crystal; space group; case; method; calculated VBM–CBM gap [eV]; experiment
ZnTe; F-43m; +1.2% biaxial strain in the (001) plane; revPBE+D3(BJ); 1.4; unstrained ZnTe (zincblende, F-43m): band gap = 2.3 eV
Mg3SSeTe; Imm2, orthorhombic; -; PBE; 2.0; -
InGaSSe; -; 2D slab; PBE+D4; 1.5; -
KHF2; I4/mcm; +0.75% uniaxial strain along [100]; HSE06@PBE; 9.8; -
InGa2AlP4; Pm, monoclinic; (010)-plane biaxial strain: +1.5%, cell clamped out of plane; PBE; 0.9; -
NaZnP; P4/nmm, tetragonal; -3% strain applied along the [001] axis; PBEsol; 0.7; -
AgRu; P-6m2, hexagonal; -; RPBE; 0.0; -
Bi2RuFeO6; R3, rhombohedral; under biaxial strain of -1.2% in the (0001) plane; PBEsol; 0.0; -
Cu2H2OS; Pm, monoclinic; under biaxial strain of -0.8% in the (001) plane; mBJ; 0.9; -
3C-AlN; -; -1% strain applied along the [001] axis; GW (G₀W₀@PBE); 4.5; unstrained AlN (zinc blende, F-43m): band gap = 5.34 eV (indirect)
Mg2Pb3S4Se; Imm2, orthorhombic; under biaxial strain of +3% in the (001) plane; rev-vdW-DF2; 1.1; -
SnPtS4; -; sheet; LDA; 1.1; -
Hf5CuSn3; P63/mcm, hexagonal; +1.2% strain applied along the [0001] axis; PBEsol; 0.0; -
Pb2AlTaO6; P4/mmm, tetragonal; (001)-plane biaxial strain: +1%, cell clamped out of plane; PBE; 1.6; -
CoNiSi4; R-3m, rhombohedral; +1.5% strain along [11-20], no Poisson relaxation; optB88-vdW; 0.0; -
ThBiSe; P4/nmm; -; r²SCAN; 0.0; -